Simulation summary

CsLi2Cl3 (Imm2) by r2SCAN meta-GGA -> total magnetic moment per atom 0.00 μB/atom
α-YSF (P4/nmm) by optB86b-vdW -> total magnetic moment per atom 0.00 μB/atom
PdAsP (P-1) by r2SCAN+rVV10 -> total magnetic moment per atom 0.00 μB/atom
Cs2Sn2O3 (R-3m) by r2SCAN meta-GGA -> total magnetic moment per atom 0.00 μB/atom
Dy4O3Cl6 (P-31m) by r2SCAN+rVV10 (remark: 4f moments left out) -> total magnetic moment per atom 0.00 μB/atom
Ba2LaN2H (P-3m1) by HSE06 hybrid DFT -> total magnetic moment per atom 0.00 μB/atom
CaTl2Pb (P4/mmm) by r2SCAN meta-GGA -> total magnetic moment per atom 0.00 μB/atom
Cs2OsWO8 (I-42m) by r2SCAN meta-GGA -> total magnetic moment per atom 0.00 μB/atom
PdSiSe (Pca21) by r2SCAN+rVV10 -> total magnetic moment per atom 0.00 μB/atom
Li2PdSi (F-43m) by r2SCAN meta-GGA -> total magnetic moment per atom 0.00 μB/atom
ZrAlGe (I4/mmm) by r2SCAN meta-GGA -> total magnetic moment per atom 0.00 μB/atom
TaNbS (P4/nmm) by r2SCAN+rVV10 -> total magnetic moment per atom 0.00 μB/atom
Nb2SeSCl2 (P3m1) by r2SCAN+D4 -> total magnetic moment per atom 0.00 μB/atom
ThSbN (P4/nmm) by r2SCAN+rVV10 -> total magnetic moment per atom 0.00 μB/atom
K2Sn2O3 (Pmmn) by r2SCAN meta-GGA -> total magnetic moment per atom 0.00 μB/atom
Fr2SnBi2 (Cccm) by r2SCAN+rVV10 -> total magnetic moment per atom 0.00 μB/atom
CaZnNF (R-3m) by r2SCAN meta-GGA -> total magnetic moment per atom 0.00 μB/atom
ScTaGeH (I4/mmm) by DFT (PBEsol) -> total magnetic moment per atom 0.00 μB/atom
ScRhPd2H2 (I4/mmm) by r2SCAN meta-GGA -> total magnetic moment per atom 0.00 μB/atom
TlPb3 (Pm-3m) by r2SCAN meta-GGA -> total magnetic moment per atom 0.00 μB/atom
Mg3SbBr3 (Pm-3m) by r2SCAN+rVV10 -> total magnetic moment per atom 0.00 μB/atom
LuTiNbO6 (P3) by r2SCAN meta-GGA -> total magnetic moment per atom 0.00 μB/atom
PdZrS2 (P3m1) by r2SCAN+rVV10 -> total magnetic moment per atom 0.00 μB/atom
K2SnS3 (Cmc21) by r2SCAN+rVV10 -> total magnetic moment per atom 0.00 μB/atom
Nb12AlSiSb2 (Fm-3) by r2SCAN meta-GGA -> total magnetic moment per atom 0.00 μB/atom
Na3Sm2Tl4 (I4/mmm) by r2SCAN meta-GGA (remark: 4f moments left out; the magnetic order is undecided) -> total magnetic moment per atom 0.06 μB/atom
BiSeBr (Pmn21) by r2SCAN+D4 -> total magnetic moment per atom 0.00 μB/atom
TlTe2 (I4/mmm) by r2SCAN+rVV10 -> total magnetic moment per atom 0.00 μB/atom
CuScTe2 (Fd-3m) by HSE06 hybrid DFT -> total magnetic moment per atom 0.00 μB/atom
MgIr2Al2 (I4/mmm) by r2SCAN+rVV10 -> total magnetic moment per atom 0.00 μB/atom
SnO2 (I-42d) by r2SCAN+rVV10 -> total magnetic moment per atom 0.00 μB/atom
KSnC3Sb (P-3m1) by r2SCAN+rVV10 -> total magnetic moment per atom 0.00 μB/atom